{"formula": "trigonal Se", "case": "Sb on a lattice site (Sb_Se), 11.1% Sb doping, +1.6% biaxial strain in the (0001) plane", "xc": "WC+SOC", "computed energy gap between occupied and unoccupied states [eV]": 0.000}
{"formula": "Pd5PtSi3", "sg": "Amm2, #38", "case": "neutral Si-on-Pt antisite (Si_Pt), 36-atom host supercell, chemical potentials taken from the elemental phases", "xc": "MACE-MPA-0 (machine-learned potential)", "defect formation energy [eV]": 1.85}
{"formula": "K2ClBr", "sg": "R-3m", "case": "(11-20) surface, 6.6 Å film", "xc": "PBE", "surface formation energy [J/m2]": 0.25}
{"formula": "ordered SnS0.5Se0.5", "sg": "Pmc21, #26", "case": "2D sheet, 4 layers thick", "xc": "r2SCAN", "remark": "doubtful", "EA [eV]": 3.79}
{"formula": "AlInBAs3(11-20)", "sg": "P3m1, #156", "case": "3.9 Å thick layer", "xc": "PBE", "IP [eV]": 5.41}
{"formula": "HfGeO4(001)", "sg": "P2/c, #13", "case": "7.4 Å thick layer", "xc": "PBEsol", "surface formation energy [J/m2]": 1.19}
{"formula": "B2 AlRu(110)", "case": "10.6 Å thick layer", "xc": "PBEsol", "remark": "doubtful: it includes the strain energy of another functional's geometry", "surface formation energy [J/m2]": 2.53}
{"formula": "zinc-blende GaAs(110)", "case": "14.3 Å thick layer", "expt.": "bulk GaAs (F-43m): band gap = 1.4 eV (300 K)", "xc": "PBEsol", "computed E_gap [eV]": 0.76}
{"formula": "BN", "sg": "Fmm2, #42", "case": "2D sheet, 1 layer thick", "expt.": "BN (hexagonal, P63/mmc): band gap = 5.9 eV (monolayer, 298 K, approximate value)", "xc": "LDA", "computed E_gap [eV]": 4.60}
{"formula": "BiSbSe3", "sg": "R3m", "case": "sheet, 3 layers", "xc": "HSE06", "computed direct band gap [eV]": 0.561}
{"formula": "ordered Ga0.5Al1.5O3(11-20)", "sg": "R-3, #148", "case": "9.7 Å thick layer", "xc": "PET-MAD-S 1.6 (machine-learned potential)", "surface formation energy [J/m2]": 1.78}
{"formula": "ordered Mg2Sn0.5Si0.5O4", "sg": "F-43m, #216", "case": "neutral Sn-on-Mg antisite (Sn_Mg), 28-atom host supercell, chemical potentials taken from the elemental phases", "xc": "r2SCAN", "defect formation energy [eV]": 6.00}
{"formula": "CoFe2", "case": "(010) slab, approx. thickness: 8 Å, orientation: {110} (parent cubic basis), substitution: Ru for outermost Fe", "xc": "LDA", "electronic DOS in a window of about ±0.2 eV centered on the Fermi energy [states/eV per atom]": 1.470, "spin polarization near EF [%]": -7.66, "max. atomic spin moment ms [μ_B]": 2.203}
{"formula": "Al7Cu", "sg": "Pmmm, #47", "case": "neutral B interstitial defect (B_i), 32-atom cell, Al-rich growth conditions", "xc": "PBEsol", "defect formation energy [eV]": 1.28}
{"formula": "ordered Ge0.5SiSn0.5C", "sg": "P3m1, #156", "xc": "PBEsol", "cell parameter a [Å]": 3.486, "length of lattice vector c [Å]": 8.748, "ρ_calc [g cm⁻³]": 4.897, "mean nearest-neighbour distance [Å]": 1.992, "shortest nearest-neighbor distance [Å]": 1.861}
{"formula": "ordered In0.75Ga0.25P", "sg": "Amm2, #38", "xc": "MACE-MPA-0+D3(BJ) (machine-learned potential)", "bulk modulus B [GPa]": 74}